## TiSnS4 (P-3m1)
revPBE results
calculated band gap: 0.28 eV

## cubic Si3N4
HSE06@PBE results
calculated band gap: 4.67 eV
lab value: band gap = 5.05 eV (γ, spinel)

## rock-salt TiC
DFT-r2SCAN results
bulk modulus: 264 GPa
lab value: bulk modulus = 242 GPa (rock-salt)

## ordered Mg0.75Zn0.25Te (Cmmm), +3% strain applied along the [001] axis
DFT-PBEsol results
volume: 25.7 Å³ per atom

## GaBP2 (P-4m2)
DFT-r2SCAN results
remark: without LO-TO splitting
highest zone-center phonon frequency: 680 cm⁻¹

## Mg2ZnO3 (P3m1), -2.4% biaxial (0001) strain at constant perpendicular cell length
DFT-r2SCAN results
mean electron effective mass: 0.34 electron masses

## ZrMnSn2 (Pmm2), spin-unpolarized
DFT-PBEsol results
lattice constant a: 3.279 Å
lattice constant b: 4.290 Å
lattice constant c: 5.441 Å
density: 8.321 g/cm³
mean distance to the nearest neighbour: 2.797 Å

## HfMoO5 (C2/m), -0.8% strain applied along the [100] axis
PET-OMat-S (machine-learned potential) results
volume: 14.6 Å³ per atom